First-principles data

With r²SCAN, we obtain for AuICl₄ [C2/m] a principal component of the electric field gradient at the iodine nucleus of 195.86 10²¹ V/m², an EFG asymmetry parameter η at I of 0.08 and a highest ¹²⁷I NQR frequency of 976.4 MHz.

Calculations on CuZrTaS₅ [P2₁/m] with r²SCAN+rVV10 yield an electron density-of-states effective mass of 1.32 m_0, an electron effective mass in the lightest direction of 0.22 m_0, an energy separation to the next conduction band at the CBM of 0.11 eV, a density of states effective mass of holes mdh of 2.30 m_0, an effective hole mass mh* along the direction of smallest mass of 0.58 m_0 and a splitting between the top two valence bands at the VBM of 0.23 eV.